{"compound": "NaSrCuF6", "space_group": "No. 149", "method": "r2SCAN+rVV10", "highest spin magnetic moment among all atomic sites [μB]": 1.244}
{"compound": "SnGe2", "space_group": "C2/m", "system": "(100) surface, 6.3 Å film, hydrogen-capped", "method": "DFT (PBEsol)", "electron affinity (EA) [eV]": 3.85}
{"compound": "β-Y2Si2O7", "space_group": "C2/m", "system": "Ca substituting for Y, 1 in 6", "method": "DFT (r2SCAN)", "energy of substitution [eV]": 4.37}
{"compound": "rubidium pentafluoroantimonate", "space_group": "No. 63", "system": "Mg replacing Sb, on 1 of 4 sublattice sites", "method": "DFT (r2SCAN)", "net spin magnetic moment per cell [μB]": 1, "highest spin magnetic moment among all atomic sites [μB]": 0.192}
{"compound": "Ba2InO3Br", "space_group": "No. 129", "system": "(100) facet, 10.6 Å thick film", "method": "PET-OMat-S+D3(BJ) (machine-learned potential)", "surface energy σ [J m⁻²]": 0.82}
{"compound": "RhCoCuAl3", "space_group": "No. 38", "method": "DFT (PBEsol)", "ΔEf [eV per atom]": -0.62}
{"compound": "ordered PbSe0.5Te0.5", "space_group": "No. 31", "system": "(100) facet, 4.5 Å thick film", "method": "DFT (PBEsol)", "surface energy σ [J m⁻²]": 0.24}
{"compound": "MgCd2Te3", "space_group": "Cc", "system": "(010) surface, 6.9 Å film", "method": "PET-MAD-S 1.6 (machine-learned potential)", "surface energy σ [J m⁻²]": 0.37}
{"compound": "YAl", "space_group": "Pm-3m", "system": "Ta substituting for Y, 1 in 16", "method": "DFT (r2SCAN)", "cell length a [Å]": 3.574, "average distance from the dopant site to its 8 nearest neighbors [Å]": 2.927, "ΔV_atom/V_atom [%]": -2.054}
{"compound": "Tl2Cu2HfSe4", "space_group": "C2/m", "system": "(010) surface, 7.7 Å film", "method": "hybrid DFT (HSE06)", "ionization potential [eV]": 5.61}
{"compound": "YZrN2", "space_group": "R-3m", "method": "hybrid DFT (HSE06)", "DOS near EF (about ±0.4 eV) [states/eV per atom]": 0.183}
{"compound": "Mg3NbCo8", "space_group": "No. 156", "system": "neutral missing Mg atom (next to 12 Co and 4 Mg), cell size N_atoms = 36", "method": "DFT (r2SCAN)", "remark": "doubtful", "net spin magnetic moment per cell [μB]": 36.92}